[PBEsol] Co4Pd(10-11) surface in R-3m, 4.4-Å-thick slab: net magnetization = 1.53 μ_B/atom
[HSE06] Fe3Sn(10-10) surface in P6_3/mmc, 9.3-Å-thick slab: net magnetization = 2.08 μ_B/atom